Simulation summary

We ran r²SCAN on wurtzite AlN with Y on 25% of the cation sites, with the dopants filling whole columns along c (stress-free, Al36Y12N48 cell, single domain) (remark: the same calculation in r2SCAN+rVV10 missed its lab check) and found that its piezoelectric constant d33 is 9.1 pm/V, its piezoelectric constant d31 is -3.9 pm/V, its piezoelectric constant d15 is -4.6 pm/V and its piezoelectric constant d33,f of a clamped film (along c) is 6.21 pm/V.
When Ce-doped polar orthorhombic Hf<sub>0.25</sub>Zr<sub>0.75</sub>O<sub>2</sub> (Pca2₁) with Ce on 3.12% of cation sites (cell and ions relaxed to zero stress, single Zr<sub>24</sub>Hf<sub>7</sub>CeO<sub>64</sub> SQS cell, single-domain state, 1 along the long axis, 3 along P measured from the fluorite phase) is calculated with GGA-PBEsol (remark: not checked against measurements), the piezoelectric constant d33 is -2.7 pm/V, the piezoelectric constant d31 is -2.2 pm/V, the piezoelectric constant d32 is -2.8 pm/V, the piezoelectric constant d15 is -2.7 pm/V, the piezoelectric constant d24 is 9.1 pm/V and the piezoelectric constant d33,f of a clamped film (along c) is -4.33 pm/V.
When wz-AlN with a cation-site Dy concentration of 4.17% (zero stress, one Al<sub>46</sub>Dy<sub>2</sub>N<sub>48</sub> special quasirandom structure (SQS), single-domain) is calculated with r2SCAN+rVV10 (remark: this method missed its lab check), the piezoelectric constant d33 is 5.9 pm/V, the piezoelectric constant d31 is -2.4 pm/V, the piezoelectric constant d15 is -3.0 pm/V and the piezoelectric constant d33,f of a clamped film (along c) is 4.36 pm/V.
When Zn-doped wurtzite Al<sub>0.67</sub>Sc<sub>0.33</sub>N with 18.8% cation substitution and compensating N vacancies on 6.25% of N sites (zero stress, one Al<sub>23</sub>Sc<sub>16</sub>Zn<sub>9</sub>N<sub>45</sub> special quasirandom structure (SQS), single-domain) is calculated with GGA-PBEsol (remark: the same calculation in r2SCAN+rVV10 missed its lab check), the piezoelectric constant d33 is 36.0 pm/V, the piezoelectric constant d31 is -12.3 pm/V, the piezoelectric constant d15 is -2.1 pm/V and the piezoelectric constant d33,f of a clamped film (along c) is 17.15 pm/V.
We ran r²SCAN on polar orthorhombic HfO<sub>2</sub> (space group Pca2_1) with compensating V_O on 3.12% of O sites and Sr on 6.25% of cation sites, the dopants filling adjacent cation planes normal to the b axis in turn (mechanically free, Hf<sub>30</sub>Sr<sub>2</sub>O<sub>62</sub> cell, monodomain, long axis as 1, polarization as 3, sign of P taken from the fluorite reference) (remark: not checked against measurements) and found that its piezoelectric constant d33 is -1.4 pm/V, its piezoelectric constant d31 is -6.5 pm/V, its piezoelectric constant d32 is -1.9 pm/V, its piezoelectric constant d15 is -9.8 pm/V, its piezoelectric constant d24 is 3.8 pm/V and its piezoelectric constant d33,f of a clamped film (along c) is -3.50 pm/V.
We ran r2SCAN+rVV10 on wz-AlN with a cation-site Er concentration of 4.17% (zero stress, one Al<sub>46</sub>Er<sub>2</sub>N<sub>48</sub> special quasirandom structure (SQS), single-domain) (remark: this method missed its lab check) and found that its piezoelectric constant d33 is 6.0 pm/V, its piezoelectric constant d31 is -2.5 pm/V, its piezoelectric constant d15 is -2.9 pm/V and its piezoelectric constant d33,f of a clamped film (along c) is 4.41 pm/V.
We ran GGA-PBEsol on HfO<sub>2</sub> (polar orthorhombic, No. 29) doped with Gd on 3.12% of cation sites and F on 1.56% of anion sites (cell and ions relaxed to zero stress, single Hf<sub>31</sub>GdO<sub>63</sub>F SQS cell, single-domain state, 1 along the long axis, 3 along P measured from the fluorite phase) (remark: not checked against measurements) and found that its piezoelectric constant d33 is -2.1 pm/V, its piezoelectric constant d31 is -2.6 pm/V, its piezoelectric constant d32 is -1.9 pm/V, its piezoelectric constant d15 is -2.6 pm/V, its piezoelectric constant d24 is 7.6 pm/V and its piezoelectric constant d33,f of a clamped film (along c) is -3.49 pm/V.
We ran LDA on cerium-doped wurtzite Zn<sub>0.67</sub>Mg<sub>0.33</sub>O (4.17% of the cation sites) with 4.17% compensating cation vacancies (zero stress, one Zn<sub>28</sub>Mg<sub>16</sub>Ce<sub>2</sub>O<sub>48</sub> special quasirandom structure (SQS), single-domain) (remark: the same calculation in r2SCAN+rVV10 missed its lab check) and found that its piezoelectric constant d33 is 21.4 pm/V, its piezoelectric constant d31 is -8.8 pm/V, its piezoelectric constant d15 is -10.1 pm/V and its piezoelectric constant d33,f of a clamped film (along c) is 8.96 pm/V.